{"formula": "modified-fluorite ruthenium dioxide", "case": "Cu incorporated on the Ru sublattice, 1 in every 8 substituted", "xc": "LDA", "near-Fermi-level density of states (DOS, window half-width ≈ 0.4 eV) [states/eV per atom]": 0.588}
{"formula": "HfFePdAl", "sg": "I-4m2", "case": "neutral Al-on-Pd antisite, 32-atom cell", "xc": "r²SCAN", "near-Fermi-level density of states (DOS, window half-width ≈ 0.4 eV) [states/eV per atom]": 0.533, "degree of spin polarisation around EF [%]": 0.38, "net spin magnetization integrated over the cell [μ_B]": 0.151, "largest local spin magnetic moment μ_spin [μ_B]": 2.022}
{"formula": "LaRuSi2", "sg": "P21/m", "xc": "r2SCAN+SOC", "near-Fermi-level density of states (DOS, window half-width ≈ 0.4 eV) [states/eV per atom]": 0.395}
{"formula": "tetragonal Zr₂CrZn", "sg": "#123", "case": "Ti incorporated on the Cr sublattice, 1 in every 8 substituted", "xc": "r²SCAN", "remark": "doubtful", "near-Fermi-level density of states (DOS, window half-width ≈ 0.4 eV) [states/eV per atom]": 0.771, "degree of spin polarisation around EF [%]": -23.78, "net spin magnetization integrated over the cell [μ_B]": 10.22, "largest local spin magnetic moment μ_spin [μ_B]": 2.974}